- V2CSi (R-3m), N substituting for C, 25% N: PBE near-Fermi-level density of states (DOS, window half-width ≈ 0.4 eV) 0.932 states/eV per atom